Calculated properties

Compound	Space group	System	Method	Remark	Result
SbSe2	P-3m1	-	TASK	-	density of states within about 0.2 eV of the Fermi level 0.525 states/eV per atom; mean Fermi velocity 4.661 10⁵ m/s
tetragonal Au2InBi3	P4/mmm	-	r²SCAN	doubtful	density of states within about 0.2 eV of the Fermi level 0.435 states/eV per atom
Bi2VAlO6	P4/mmm	-	r²SCAN	-	density of states within about 0.2 eV of the Fermi level 0.237 states/eV per atom; spin polarisation near the Fermi level 83.68 %; largest spin moment on one atom 1.669 μB
trigonal TaSi4C5	P3m1	-	HSE	-	density of states within about 0.2 eV of the Fermi level 0.176 states/eV per atom
orthorhombic CsNaMgPb	Ama2	ε_[001] = +1.5%, uniaxial	PBEsol+D3(BJ)	doubtful: the average over energy may be far from the value at the Fermi level itself, and can even change the other way	density of states within about 0.2 eV of the Fermi level 0.405 states/eV per atom
hexagonal Hf2Zr2Al3	P6/mmm	-	DFT-LDA	-	density of states within about 0.2 eV of the Fermi level 0.543 states/eV per atom
hexagonal Nb4AlGeC2	P-6m2	-	r²SCAN	-	density of states within about 0.2 eV of the Fermi level 0.350 states/eV per atom; shear modulus (Hill average) 103.9 GPa; Young's modulus (Hill average) 263.6 GPa; elastic constant C11 292.2 GPa; elastic constant C12 114.4 GPa; elastic constant C13 152.6 GPa
Ti2TaAl	P4/mmm	-	r2SCAN+SOC	-	density of states within about 0.2 eV of the Fermi level 0.992 states/eV per atom; mean Fermi velocity 3.382 10⁵ m/s
hexagonal EuFe5	P6/mmm	-	GGA-PBEsol	doubtful: the average over energy may be far from the value at the Fermi level itself, and can even change the other way	density of states within about 0.2 eV of the Fermi level 2.639 states/eV per atom
trigonal NbMo2S3Se3	P3m1	-	SCAN+rVV10	-	density of states within about 0.2 eV of the Fermi level 0.300 states/eV per atom
orthorhombic Pt3Se	Cmcm	at 4 GPa	v2-sregTM	-	density of states within about 0.2 eV of the Fermi level 0.664 states/eV per atom
tetragonal CoCuAuNi2	P4mm	(001) in-plane biaxial strain of +1.6%, no out-of-plane cell relaxation	r²SCAN	-	density of states within about 0.2 eV of the Fermi level 0.910 states/eV per atom; spin polarisation near the Fermi level -65.68 %; largest spin moment on one atom 2.096 μB; energy relative to the unstrained cell 7.506 meV/atom; mean in-plane stress, positive in tension 5.713 GPa
tetragonal GaMnIr2	P4/mmm	-	v2-sregTM	-	density of states within about 0.2 eV of the Fermi level 0.438 states/eV per atom; mean Fermi velocity 3.089 10⁵ m/s; spin polarisation near the Fermi level 94.53 %; largest spin moment on one atom 3.417 μB
cubic NbV4Co	F-43m	-	HSE	-	density of states within about 0.2 eV of the Fermi level 0.549 states/eV per atom; spin polarisation near the Fermi level 26.01 %; largest spin moment on one atom 2.257 μB
tetragonal Mo2N	P4_2/mnm	-	r2SCAN-L	-	density of states within about 0.2 eV of the Fermi level 0.745 states/eV per atom
hexagonal Sc2PAs	P6_3/mmc	-	HISS+SOC	-	density of states within about 0.2 eV of the Fermi level 0.071 states/eV per atom